According to r2SCAN with spin–orbit coupling, tetragonal La2MnIr3Sb4 [P-4m2] has a magnetic anisotropy constant K of -0.13 MJ/m³ and a magnetic anisotropy energy (MAE) of -0.18 meV per magnetic atom.
According to r2SCAN with spin–orbit coupling, electrons in Ba2Y3Si2O8F5 [Pba2] has a thermoelectric power (TEP) at 600 K with doping of 1e+21 per cubic centimetre of -9 μV/K.